First-principles data

HSE06 + transition-state theory with r2SCAN prefactors predicts that H_i in low-density a-InGaZnO4 (ρ = 5.24 g/cm³) (168-atom model no. 7) (remark: a learned potential made the glass; the activation energy is too high, to judge by measurements) has an Arrhenius Ea of defect diffusivity D, charge +1, 100–400 °C of 1.11 eV and a log10 of the diffusion pre-exponential factor D0 in cm²/s, charge state +1, 100 to 400 °C of -2.0.